3C-SiC, Li dopant on a Si site, defect conc. 1E20/cm³, zero charge, 3 unpaired e⁻ / PBEsol (partly with r2SCAN force constants) + T-matrix and Boltzmann transport (remark: the same calculation in r2SCAN missed its lab check; leaves out scattering by the defect's spin or reorientation; may not be converged in the phonon mesh; the change in the bonds probably reaches beyond the atoms calculated; from a small supercell, whose images affect the defect strongly) / κL (300 K, defect mass perturbation only) 389 W m-1 K-1 / lattice thermal conductivity at 300 K with defect scattering from force-constant changes only 195 W m-1 K-1